First-principles data

Formula; Symmetry; Case; Theory; Remark; Result
diamond (carbon); -; nearest-neighbor Sn_C–B_C pair, charge 0, spin 1/2, about C3v symmetry, nucleus: C with 4 C at 1.52 to 1.54 Å, 3.62 Å from the atom with the most spin, mean of 3 alike; PBEsol on HSE06 geometries; -; "isotropic HFCC for ¹³C 13.3 MHz; ¹³C anisotropic hyperfine parameter b (A∥ = a + 2b) 2.18 MHz; N↑ − N↓ in the atom's Voronoi cell 0.016 electrons"
initially bare bixbyite Y2O3(111), after replacing 1.5 O per nm² by 2 Br each; -; 1.94 nm² cell; r2SCAN+rVV10; -; "mean Bader charge before modification of surface Y bonded to 1 Br of the added atoms 2.19 e; mean net atomic charge (Bader) after modification, surface Y with 1 added Br neighbours 2.20 e; dbb(Y–O), mean over intact back bonds, before modification, surface Y bonded to 1 added Br 2.263 angstrom; mean d(Y–O) of intact back bonds, post-modification, surface Y with 1 added Br 2.266 angstrom"
AlN (aluminum nitride); -; point defect Co_Al, net spin 4 μB at charge 0 and 3 μB at charge -1; DD-r2SCAN; -; "generalised configuration coordinate offset ΔQ between the 0 and -1 charge states 0.84 amu^½ Å; peak atomic displacement for the 0/-1 charge-state pair 0.10 angstrom"
O diffusion toward the bulk at the Ru(0001) surface; -; the most weakly bound atom of an adsorbed layer of 10.5 O atoms/nm² (6 per cell), with the others left on the surface, from its most stable site up to 2.15 Å deep to that 2.15 to 4.3 Å deep; BEEF-vdW + harmonic transition-state theory on rescaled rev-vdW-DF2 geometries and vibrations; not checked against measurements; "log10 of the rate coefficient in 1/s at 200 °C -7.9; log10 of the rate coefficient in 1/s at 300 °C -4.2; log10 of the rate coefficient in 1/s at 400 °C -1.7"
SiO2 on 4H-SiC(1-100); -; "Si dangling bond (backed by three C) (charge 0; spin moment 1 μB; 0.3 Å into the 4H-SiC from the interface; nearest its centre are Si at 0.0 Å, C at 1.9 Å and C at 1.9 Å) in a stack"; PBEsol on HSE06 geometries; "atoms' shifts narrowly missed their lab check; one small model of the interface"; "defect-induced Si 2p BE shift in the initial-state approximation (one atom, 0.0 Å from the defect center) 0.19 eV; defect-induced ΔEB(C 1s) (initial state, averaged over 3 atoms 1.9 Å from the defect center) 0.11 eV; defect-induced ΔEB(Si 2p) (initial state, averaged over 4 atoms 3.0 Å from the defect center) 0.01 eV; defect-induced ΔEB(Si 2p) (initial state, averaged over 5 atoms 3.1 Å from the defect center) 0.01 eV; defect-induced O 1s BE shift in the initial-state approximation (one atom, 3.3 Å from the defect center) 0.01 eV; defect-induced ΔEB(O 1s) (initial state, averaged over 3 atoms 3.4 Å from the defect center) 0.01 eV"
a-SiOₓ (x = 1.75, Si40O70 model); -; reaction Si-Si + HBr → Si-Br + H-Si of one molecule with one Si-Si bond, at one 2.3 Å bond picked for a low product, with the attacked Si bonded to 3 O and 1 Si, and the leaving Si to 3 O and 1 Si at angles of 110°, 110° and 111° to the bond; r2SCAN on r2SCAN+rVV10 geometries; "the same calculation in r2SCAN+rVV10 missed its lab check on reaction energies; the glass is a bond-switching model"; net reaction energy E_rxn (reference: molecule in vacuum and empty glass matrix, negative values favorable) -0.45 eV
a single Ru adatom on Pt(111) with a quarter monolayer of Cl; -; -; r2SCAN+rVV10; "this method missed its lab check on metal adatoms; the adatom is metastable, as it's lower once it enters or rearranges the surface; functionals disagree on its spin; the slab's magnetism may be an artefact; the clean slab's structure differs between functionals; the added element's arrangement is assumed"; adatom adsorption energy, E_ads = E(slab+atom) − E(slab) − E(atom) -6.112 eV
gas-phase ligand exchange between RhF6 and BCl3 to form RhClF5 and BCl2F; -; -; ωB97X-D3(BJ); -; "newly formed Rh–Cl bond distance in product 1 2.37 angstrom; Rh-Cl Mayer BO (bond formed, product 1) 0.64; Hirshfeld partial charge on the Rh atom of the first product 0.86 e; length of the newly formed B–F bond in the second product 1.32 angstrom; Mayer bond index for the B-F bond formed in the second product 1.27; net charge on B in the second product from Hirshfeld population analysis 0.25 e"
(001) SnF4; -; reaction Sn* + F* + CF3COOH(g) → Sn(CF3COO)* + HF(g) at a top Sn atom (originally bonded to 6 F), 1.65 nm² cell; r2SCAN+rVV10; not checked against measurements; ΔE_rxn for the ligand-uptake step 0.08 eV
gas-phase reaction SnCl4 + CH3CH2OH → Sn(CH3CH2O)Cl3 + HCl; -; -; PW6B95-D3(BJ)//ωB97X-D3(BJ); "the same calculation in ωB97M-V missed its lab check on activation energies; the saddle lies below the separated products"; 298 K activation enthalpy for the singlet channel measured from the separated-reactant asymptote 43.5 kJ mol⁻¹
Mg diffusion along the Σ11 symmetric tilt grain boundary of fcc Al with boundary plane (113) and tilt axis [1-10]; -; -; PBEsol; the same calculation in r2SCAN missed its lab check; "Em(Mg_Al–V_Al) along [1-10] 0.49 eV; Em(Mg_Al–V_Al) along [33-2] 0.89 eV"
vacant N site near the boundary between SiO2 and GaN(1-100); -; 0.5 Å into the GaN from interface 1, at a site bonded to 3 Ga + 1 Si, Fermi level at the VBM of GaN, against N2 molecules; HSE06; "one site in one model; includes a wider rearrangement of the stack; not checked against measurements"; "defect formation energy in charge state +2 -0.42 eV; defect formation energy in charge state +1 0.92 eV"
hexagonal MoP (molybdenum phosphide); #187; migration of the Os interstitial; r2SCAN; -; "Q_Bader(Os), lowest-energy state -0.85 e; m_Os, lowest-energy state 0 Bohr magnetons; defect relaxation volume in the ground state 23.5 Å3; minimum Os-P distance in the ground state 2.15 angstrom; minimum Os-Mo distance in the ground state 2.62 angstrom"
amorphous HfO2 film with Ti3AlC(001) top and bottom electrodes; -; "Al atom (bonded to 1 O at 1.90 Å and 7 Ti at 2.61 to 3.11 Å; 3.2 Å from the defect's centre; in the electrode's outer plane) at Al on Hf's site (2.9 Å into the amorphous HfO2 from the electrode's outer plane) in a stack"; LAK ΔSCF on r2SCAN geometries; "atoms' shifts narrowly missed their lab check; one small model of the interface; includes a wider rearrangement of the stack; the stack's own moments are left out"; Al 2p BE (vs. EF, calibrated to one measured line) 72.53 eV
Si3N4 (silicon nitride); -; struck N lattice atom, β-Si3N4 structure, on a threefold axis, bonded to 3 Si, 182-atom cell at 0 K, kicked about 3° off [10-10], 6° from pointing at a bonded neighbour, on a line that passes 0.2 Å from the Si atom 1.7 Å ahead, one trajectory after a recoil of 46.9 eV; RPBE on r2SCAN geometries; not checked against measurements; E_stored (relaxed defect configuration) 7.91 eV
hydroxylated monoclinic ZrO2(-111), with 4.5 bridging OH per nm²; -; "surface O atom (bonded to H and Zr, and to Si of the adsorbate; 0.4 Å above the adsorbate-free surface's top heavy atom) beside intact adsorbed SiF4, coverage 0.75 per nm²"; r2SCAN ΔSCF on r2SCAN+rVV10 geometries; "its lab check passed, but had no case like this; a bond of the surface opens"; "O 1s binding energy (referenced to the vacuum level of the adsorbate-free surface, calibrated to one measured line) 537.30 eV; O 1s binding energy shift relative to the substrate peak 2.64 eV; initial-state contribution to the O 1s core-level shift relative to the substrate peak 0.99 eV; screening component of the substrate-referenced oxygen 1s binding-energy shift 1.65 eV"